DFT results

RPBE predicts that orthorhombic In₂Ga₂SeTe₃ (space group #42) has a hole effective mass (harmonic mean over directions) of 0.404 m0.

PET-MAD-S 1.6 (machine-learned potential) gives CoNiSi4 (space group R-3m) (+3% biaxial strain in the (10-10) plane) an E(ε) − E(0) of 18.96 meV/atom and a mean biaxial stress (tension positive) of 7.781 GPa.